formula	symmetry	functional	remark	formation energy per atom [eV/atom]	measured
Cr3 Fe1 S4	I-42m	MACE-MPA-0 (machine-learned potential)	-	-0.37	-
tetragonal BaTiO3	P4mm	HSE06	doubtful: it includes the strain energy of another functional's geometry	-3.28	formation enthalpy -1659.8 kJ/mol, or -3.4405 eV/atom (298 K)